{"compound": "MgSiAsP", "space_group": "I212121", "system": "1 + 1 superlattice", "method": "HSE06", "hole mass (harmonic mean over directions) [m_e]": 0.309}
{"compound": "tetragonal InGa3N2As2", "space_group": "P-4m2", "method": "PBEsol", "formation energy [eV per atom]": -0.10}
{"compound": "rhombohedral BaCa2Zn2CdIn", "space_group": "R3m", "system": "1/1 superlattice", "method": "PBEsol", "formation energy [eV per atom]": -0.27}
{"compound": "rhombohedral NaLiCa2Cl6", "space_group": "R3", "system": "1/1 superlattice", "method": "r2SCAN", "volume [Å³ per atom]": 24.7}